{"formula": "SiO2 on biaxially strained Si0.75Ge0.25(110) (in-plane lattice constant of Si)", "case": "Si dangling bond (backed by three Si, a centre of the Pb family) with added NH2 near the interface, Si0.75Ge0.25 side of interface 2, d = 0.8 Å", "xc": "HSE06 hybrid DFT", "remark": "one site in one model; the site was built around H, so may be tight; a lower structure may be missing; its depth differs with its charge; not checked against measurements", "passivation reaction energy (exothermic negative), exchanging atoms with N2 and H2 gas molecules, Fermi level at mid-gap of Si0.75Ge0.25 [eV]": -1.76, "NH3-based passivation reaction energy with 1/2 H2 by-product (negative if exothermic), Fermi energy at mid-gap of Si0.75Ge0.25 [eV]": -0.64}